r²SCAN+D3(BJ)-ATM predicts that HgLi2SiS3Se (Cm, #8) has an electron band mass of 0.24 m0.
GGA-PBEsol gives MgCdZn2O4 (P-42m) a cell volume per atom of 13 Å³/atom.
GGA-PBEsol predicts that GaCaSiN (P4/nmm, #129) has a cell volume per atom of 17 Å³/atom.
HSE06 hybrid DFT gives InTm2 (P63/mmc, #194) (under 4 GPa pressure) a calculated energy band gap of 0.0 eV.
PBEsol+SOC gives CaFe2Si2 (I4/mmm) a magnetic moment of 0.6 μ_B/atom.
r2SCAN meta-GGA gives TiZnCu2S2Se2 (Fmm2, #42) a hole eff. mass (directional harmonic avg.) of 0.964 m0.
SCAN0 predicts that Ni2In-type BaF2 has a calculated energy band gap of 9.2 eV. As measured, BaF2 (Fm-3m) has a band gap of 10.6 eV.
r2SCAN meta-GGA predicts that ZrCs2Br5I (I4mm, #107) has a calculated minimum direct band gap of 2.678 eV.
HSE06 hybrid DFT predicts that V2CuO6 (P-1, #2) (uniaxial strain ∥ [001]: +1%) has a maximum distance from V to its first-shell neighbors of 1.982 Å and an average transverse strain of -0.235 %.
PBEsol+U+SOC predicts that NiCoTe2O2 (P4mm, #99) has a DOS within ~0.4 eV of E_F of 0.555 states/eV per atom, a largest single-site spin moment (m_max) of 2.194 μB and a maximum absolute local orbital moment of 0.138 μB.
GGA-PBEsol gives MgAuCuGa (F-43m) a lowest q = 0 optical phonon frequency ν_opt (minus sign if imaginary) of 84.48 1/cm.
MS1 gives Cu3Sn (P63/mmc) (remark: doubtful) a DOS within ~0.2 eV of E_F of 0.283 states/eV per atom.
rVV10 predicts that ZrSn3S4Se4 (P3m1) (remark: without LO-TO splitting) has an ω_max(Γ) of 316 1/cm.
PET-OMAD-S (machine-learned potential) predicts that Ti2AuC (P63/mmc) has an incompressibility of 156 GPa.
SG4 gives NaKCs2OAt2 (Immm, #71) (remark: doubtful: the cell and its end members may not have kept one structure) a Cs2Na2OAt2–Cs2K2OAt2 mixing energy (I4/mmm endmembers as reference) of -0.918 meV per atom.
GGA-PBEsol predicts that Bi2ZnSr2 (Cmc21, #36) has an E_form of -0.7 eV per atom.
r²SCAN+SOC predicts that Al2PtIr (Pmmm, #47) has a cell volume per atom of 14 Å³/atom.
GGA-PBEsol gives Pt2W3Mo3 (R32, #155) a single-crystal elastic constant C44 of 153.1 GPa, a VRH Poisson's ratio of 0.352, an isotropic aggregate V_P of 5.138 km/s, a transverse elastic wave velocity in the polycrystal of 2.456 km/s and an elastic Debye temperature θ_D of 330.8 K.
r2SCAN meta-GGA gives ZnCs2F5 (P4/mmm, #123) (remark: without LO-TO splitting) an ω_max(Γ) of 472 1/cm.
WC predicts that HgPbSSe (P63mc) (remark: doubtful: it includes the strain energy of another functional's geometry) has an E_form of -0.2 eV per atom.
r²SCAN+rVV10+SOC gives TiZr2Te6 (P-3m1, #164) a cell volume per atom of 30 Å³/atom.
PBEsol+SOC gives Ru2TbB2 (I4/mmm, #139) (uniaxial strain ∥ [110]: -0.5%) a magnetic moment of 1.2 μ_B/atom.
r2SCAN meta-GGA gives ZnNb3 (Pm-3m, #221) (remark: doubtful) a mean Fermi velocity ⟨v_F⟩ of 3.467 10⁵ m/s.
TM gives rock-salt LaO (biaxial ε_∥ = -1.5%, (001) plane) a calculated energy band gap of 0.0 eV. Measurements on unstrained LaO (NaCl type, Fm-3m) find a band gap of 0 eV (metallic, no gap).